Simulation summary

GeSiS3 (P2_1/c, #14), gap: HSE06, wavelength: 193, period: 100, width: 30, height: 300; Meep, on r2SCAN with the gap of HSE06; wire-grid transmittance T at λ = 193 nm 7 %